First-principles data

formula & system & method & remark & result \\
\hline
clean Cu(111) & HfCl4 adsorbed on a full inhibitor layer of p-toluidine (bound by toluidine → C7H8N* + ½ H2; 4.0 per nm²), less one molecule per cell,, 1.48 nm² surface unit cell & optB88-vdW//r2SCAN+rVV10 & not checked against measurements; it binds more strongly between the inhibitors & molecular adsorption energy (negative if bound) -0.64 eV \\
amorphous HfO₂ film surface with an areal OH density of 6.7/nm² & (cyclopentadienyl)tris(dimethylamido)zirconium adsorbed on a full inhibitor layer of butanethiol (bound by BuSH + OH* → C4H9S* + H2O; 3.3 per nm²), less one molecule per cell,, 1.19 nm² surface unit cell & transition-state theory on rev-vdW-DF2//r2SCAN+rVV10 & not checked against measurements; one patch of a glass that a learned potential made; with estimated vibrations & Arrhenius activation energy of molecular desorption at 250 °C 0.80 eV; log10 of the rate constant for non-dissociative desorption in s⁻¹ at 150 °C 9.5; log10 of the rate constant for non-dissociative desorption in s⁻¹ at 250 °C 11.3; log10 of the rate constant for non-dissociative desorption in s⁻¹ at 350 °C 12.6 \\
wurtzite CoO(0001) with 5.7 bridging OH per nm² (a model of native cobalt oxide) & reaction [C6H6N]* + Ru(tmm)(CO)3 → [C6H6N]Ru(tmm)(CO)2* + CO (Ru(tmm)(CO)3 = tricarbonyl(trimethylenemethane)ruthenium) at a full inhibitor layer of aniline (bound by aniline + OH* → C6H6N* + H2O; 3.6 per nm²), 1.40 nm² surface unit cell & HSE06-D3(BJ)//r2SCAN+rVV10 & not checked against measurements; from a constrained structure, not a true saddle & ETS relative to the separated reactants 3.54 eV; surface reaction barrier starting from the adsorbed state 4.22 eV \\
clean W(110) & reaction C9H13O3Si* + H2O → SiPh(OMe)3 + OH* at a full inhibitor layer of trimethoxy(phenyl)silane (bound by SiPh(OMe)3 → SiC9H13O3* + ½ H2; 1.3 per nm²), lateral cell area 1.48 nm², under 10 Pa of gas & transition-state theory on r2SCAN+rVV10 & this method missed its lab check on layers' densities and losses; a higher saddle may lie on the way; crowded by its periodic images; some of the layer's molecules broke further as it was packed & base-10 logarithm of the reverse rate coefficient in s⁻¹ at 250 °C -0.5; log10 of the reactive sticking coefficient at 250 °C -16.1 \\
bare W-terminated WC(0001) & reaction Ru(tmm)(CO)3 → Ru(tmm)(CO)2* + CO* (Ru(tmm)(CO)3 = tricarbonyl(trimethylenemethane)ruthenium) at a full inhibitor layer of (dimethylamino)trimethylsilane (bound by SiMe3(NMe2) → SiC4H12N* + CH3*; 1.1 per nm²), lateral cell area 0.88 nm², under 10 Pa of gas & transition-state theory on optB88-vdW//r2SCAN+rVV10 & not checked against measurements; the product can fall back, so it assumes a further step that takes 1 s; with estimated vibrations & log10 of the net rate per site in s⁻¹ at 150 °C, ignoring competing reactions 2.4; log10 of the net rate per site in s⁻¹ at 250 °C, ignoring competing reactions 2.0; log10 of the net rate per site in s⁻¹ at 350 °C, ignoring competing reactions 1.8 \\
clean (100)-oriented TiN surface & reaction [C6H5O]* + MoCl5 → Cl* + [C6H5O]MoCl4 at a full inhibitor layer of phenol (bound by phenol → C6H5O* + ½ H2; 5.6 per nm²), 1.78 nm² surface unit cell & rev-vdW-DF2//r2SCAN+rVV10 & not checked against measurements; from a constrained structure, not a true saddle; its electronic state is in doubt; the adsorbed precursor is ionized, so this holds only at about one per cell & surface reaction barrier starting from the adsorbed state 6.34 eV \\
hydroxylated wurtzite ZnO(0001) (5.6 bridging OH/nm²) & reaction O-H* + HfCp(NMe2)3 → O-Hf(C5H5)(NMe2)2* + HNMe2 (HfCp(NMe2)3 = (cyclopentadienyl)tris(dimethylamido)hafnium), lateral cell area 1.08 nm², under 10 Pa of gas & transition-state theory on r2SCAN+rVV10 & this method missed its lab check on sticking probabilities; a lower path may exist; a lower, reacted state exists; includes a rearrangement of the surface; other bonds change too; the adsorbed molecule has a nearly broken bond; the polar slab has an unscreened field & log10 of the net rate per site in s⁻¹ at 150 °C, ignoring competing reactions 4.1; log10 of the net rate per site in s⁻¹ at 250 °C, ignoring competing reactions 4.1; log10 of the net rate per site in s⁻¹ at 350 °C, ignoring competing reactions 4.0; log10 of the net rate per site in s⁻¹ at 450 °C, ignoring competing reactions 4.0 \\
bare TaN(100), cubic phase, distorted & acetic acid adsorbed, 1.54 nm² surface unit cell & r2SCAN+rVV10 & a structure isn't fully relaxed; the ideal slab's distortion is peculiar to this cell & change in the cell's dipole moment on adsorption (positive if its positive end points outward) 0.04 e Å; work function change ΔΦ on adsorption -0.02 eV; ZPVE contribution to the adsorption energy -0.02 eV \\
α-cristobalite SiO2(101) with 4.9 Si-H per nm² & reaction Si-H* + Hf(MeCp)2Me(OMe) → Si-OMe* + HfH(MeCp)2Me (Hf(MeCp)2Me(OMe) = methoxo(methyl)bis(methylcyclopentadienyl)hafnium), 1.63 nm² cell, gas at 10 Pa & transition-state theory on HSE06-D3(BJ)//r2SCAN+rVV10 & r2SCAN+rVV10 missed its lab check on sticking probabilities; a lower path may exist & Arrhenius activation energy for reaction from the adsorbed state (250 °C) 1.15 eV; common logarithm of the forward reaction rate coefficient (per second, from the adsorbed state) at 250 °C -1.1; base-10 logarithm of the reverse rate coefficient in s⁻¹ at 250 °C 1.7; log10 of the reactive sticking coefficient at 250 °C -12.8 \\
amorphous WO3 with 4.1 OH per nm² (a model of tungsten's native oxide) & reaction O-H* + Ru(EtCp)(dmpd) → O-Ru(dmpd)* + EtCpH (Ru(EtCp)(dmpd) = (2,4-dimethylpentadienyl)(ethylcyclopentadienyl)ruthenium), 1.46 nm² cell, gas at 10 Pa & transition-state theory on r2SCAN+rVV10 & this method missed its lab check on sticking probabilities; one patch of a glass that a learned potential made & log10 of the net rate per site in s⁻¹ at 150 °C, ignoring competing reactions 0.8; log10 of the net rate per site in s⁻¹ at 250 °C, ignoring competing reactions 0.5; log10 of the net rate per site in s⁻¹ at 350 °C, ignoring competing reactions 0.2; log10 of the net rate per site in s⁻¹ at 450 °C, ignoring competing reactions 0.0 \\
AlN(0001), with NH2 on three in four of the top Al atoms and NH3 on the rest, carrying the product of Mo(MeCp)(CO)2(NO) → Mo(MeCp)(CO)(NO)* + CO & reaction Mo(MeCp)(CO)(NO)* + H2 → MoH(CO)(NO)* + MeCpH, 1.00 nm² surface unit cell & HSE06-D3(BJ)//r2SCAN+rVV10 & not checked against measurements; the polar slab has an unscreened field; the reference surface relaxed to a lower form & ETS relative to the separated reactants 1.33 eV; reaction energy between isolated reactants and isolated products 1.52 eV \\
clean Ru(10-10) & reaction MoOCl4 → MoCl4* + O*, 0.92 nm² surface unit cell & r2SCAN+rVV10 & this method missed its lab check on barriers; a bond of the adsorbed molecule is much longer than in the gas; a higher saddle may lie on the way; r2SCAN+rVV10's magnetism here may be an artefact & surface reaction barrier starting from the adsorbed state 0.50 eV \\
Si₀.₅Ge₀.₅(100)-(2×1):H (1 H per dimer atom) & reaction Si-H* + Hf(NEtMe)4 → Si-NEtMe* + HfH(NEtMe)3 (Hf(NEtMe)4 = tetrakis(ethylmethylamido)hafnium), lateral cell area 1.22 nm², under 10 Pa of gas & transition-state theory on HSE06-D3(BJ)//r2SCAN+rVV10 & r2SCAN+rVV10 missed its lab check on sticking probabilities; a lower path may exist; crowded by its periodic images; one random arrangement of the alloy; with estimated vibrations & common logarithm of the forward reaction rate coefficient (per second, from the adsorbed state) at 250 °C 3.6 \\
amorphous Si₃N₄ with surface densities of 4.3 NH₂ and 4.3 NH per nm² & Mo(CO)6 adsorbed on a full inhibitor layer of octylphosphonic acid (bound by OctPO3H2 + NH2* → PC8H18O3* + NH3; 4.3 per nm²), less one molecule per cell,, 1.16 nm² surface unit cell & r2SCAN+rVV10 & not checked against measurements; one patch of a glass that a learned potential made; the reference layer relaxed to a lower form; the slab has a lower form & molecular adsorption energy (negative if bound) -0.49 eV \\
clean Ir(111) & full inhibitor layer of (dimethylamino)trimethylsilane (bound by SiMe3(NMe2) → SiC5H14N* + ½ H2), 1.9 molecules per nm² in a 1.59 nm² surface cell & r2SCAN+rVV10 & - & mean surface-adsorbate C-Ir bond length 2.11 angstrom; mean surface-adsorbate N-Ir bond length 2.27 angstrom; average Bader partial charge of the largest surface-bound fragment of a molecule -0.09 e; change in surface dipole moment per simulation cell from the uninhibited surface (positive when its positive end faces outward) 1.86 e Å \\
Ru(cymene)(chd)-dosed a-TiO₂, 4.1 OH/nm², i.e. O-H* + Ru(cymene)(chd) → O-Ru(cymene)(chd·H)* & reaction Ru(cymene)(chd·H)* + H2 → RuH(cymene)* + chd·H2, lateral cell area 1.46 nm², under 10 Pa of gas & transition-state theory on r2SCAN+rVV10 & not checked against measurements; a lower path may exist; an approximate top, which may be no true saddle; one patch of a glass that a learned potential made & log10 of the net rate per site in s⁻¹ at 150 °C, ignoring competing reactions -9.7; log10 of the net rate per site in s⁻¹ at 250 °C, ignoring competing reactions -7.4; log10 of the net rate per site in s⁻¹ at 350 °C, ignoring competing reactions -5.8; log10 of the net rate per site in s⁻¹ at 450 °C, ignoring competing reactions -4.6 \\